DFT results

## Mg-Pb compound MgPb3 (space group P-6m2)
RPBE results
elastic stiffness constant C13: 26.63 GPa
elastic stiffness constant C33: 45.58 GPa
elastic stiffness constant C44: 5.02 GPa
Poisson's ratio (Hill): 0.401
polycrystalline P-wave velocity: 2.209 km s⁻¹
polycrystalline transverse sound velocity: 0.897 km s⁻¹

## ordered Sn0.2Si0.8C (space group P3m1)
GFN1-xTB (tight binding) results
elastic stiffness constant C13: 82.60 GPa
elastic stiffness constant C33: 419.6 GPa
elastic stiffness constant C44: 93.28 GPa

## ordered Sn0.5Si0.5C (space group R3m)
GGA-PBEsol results
elastic stiffness constant C13: 65.38 GPa
elastic stiffness constant C33: 401.7 GPa
elastic stiffness constant C44: 99.52 GPa

## ordered Si0.5Sn0.5 (space group R-3m)
r²SCAN results
elastic stiffness constant C13: 35.66 GPa
elastic stiffness constant C33: 128.9 GPa
elastic stiffness constant C44: 30.24 GPa
Poisson's ratio (Hill): 0.285
estimated Vickers hardness (empirical correlation): 4.250 GPa
polycrystalline P-wave velocity: 4.564 km s⁻¹

## CuCNSe (space group R3m)
GGA-PBEsol results
elastic stiffness constant C13: 31.95 GPa
elastic stiffness constant C33: 188.1 GPa
elastic stiffness constant C44: 8.45 GPa
Poisson's ratio (Hill): 0.358
polycrystalline P-wave velocity: 4.310 km s⁻¹
polycrystalline transverse sound velocity: 2.025 km s⁻¹

## PbZnI4 (space group R-3m)
PBE+D3(BJ) results
elastic stiffness constant C13: 7.83 GPa
elastic stiffness constant C33: 23.01 GPa
elastic stiffness constant C44: 5.54 GPa
Poisson's ratio (Hill): 0.351

## TiSiC2 (space group P3m1)
GGA-PBE results
elastic stiffness constant C13: 102.1 GPa
elastic stiffness constant C33: 351.6 GPa
elastic stiffness constant C44: 48.04 GPa
Poisson's ratio (Hill): 0.303
polycrystalline P-wave velocity: 9.104 km s⁻¹
polycrystalline transverse sound velocity: 4.835 km s⁻¹

## Mg3S2Te (space group P3m1)
r²SCAN results
elastic stiffness constant C13: 31.28 GPa
elastic stiffness constant C33: 88.67 GPa
elastic stiffness constant C44: 14.39 GPa
Poisson's ratio (Hill): 0.338
polycrystalline P-wave velocity: 5.112 km s⁻¹
polycrystalline transverse sound velocity: 2.532 km s⁻¹

## Na4SrSe2I2 (space group P4/mmm)
GGA-PBEsol results
elastic stiffness constant C13: 13.84 GPa
elastic stiffness constant C33: 23.82 GPa
elastic stiffness constant C44: 5.25 GPa
Poisson's ratio (Hill): 0.367
polycrystalline P-wave velocity: 2.843 km s⁻¹
polycrystalline transverse sound velocity: 1.302 km s⁻¹

## B4NP3 (space group R3m)
GGA-PBE results
elastic stiffness constant C13: 53.14 GPa
elastic stiffness constant C33: 480.6 GPa
elastic stiffness constant C44: 145.3 GPa

## TiMoN (space group P3m1)
GGA-PBEsol results
elastic stiffness constant C13: 158.7 GPa
elastic stiffness constant C33: 444.3 GPa
elastic stiffness constant C44: 105.2 GPa
Drude plasma energy ħω_p averaged over directions: 4.904 eV
ωp (basal plane): 4.789 eV
Drude ħω_p (c-axis component): 5.125 eV

## ordered Hg0.5Zn0.5S (space group P3m1)
LDA results
elastic stiffness constant C13: 68.94 GPa
elastic stiffness constant C33: 143.6 GPa
elastic stiffness constant C44: 5.37 GPa